Computed values

Within HISS+SOC, ordered Hf$_{0.5}$Ti$_{0.5}$Ge$_{2}$ (Amm2, no. 38) (+2.4% equibiaxial strain in (001), other strain components zero) is found to have a theoretical bandgap of 0.00 eV.
Within SevenNet-0+D3(BJ) (machine-learned potential), BaCaW$_{2}$S$_{8}$ (I$\bar{4}$, no. 82) is found to have an average volume per atom of 25.5 Å³ per atom.
ordered Sn$_{0.6}$Si$_{0.3}$Ge$_{0.1}$ (R3m, no. 160) was studied in PBE0, where its theoretical smallest valence-to-conduction band gap at the same k-point equals 0.770 eV.
V$_{2}$MoCu (Fm$\bar{3}$m, no. 225) was studied in vdW-DF2, where its E$_{f}$ equals 0.12 eV per atom.